Simulation summary

Co3Ga [Cmcm], no spin by DFT-r2SCAN → calculated band gap 0.00 eV
ZrTa3Pt2Ge4 [P1] by DFT-r2SCAN → calculated band gap 0.00 eV